Simulation summary

With PET-OMat-S (machine-learned potential), we obtain for Ti2MnIr2PdMg2 [#115] a heat of formation of -0.52 eV/atom. Calculations on TiNb5Ga2C2 [#38] with DFT (r2SCAN) yield a heat of formation of -0.64 eV/atom. Calculations on Zn3HfRh8 [#156] with DFT (PBEsol) yield a heat of formation of -0.13 eV/atom. With PET-OMat-S (machine-learned potential), we obtain for PtAu2AgIn2 [#160] a heat of formation of -0.10 eV/atom.